Calculated properties

GLLB-SC run on ordered Cd₀.₅Zn₀.₅S (No. 115) finished: m_h* (harmonic average over directions) = 0.402 m₀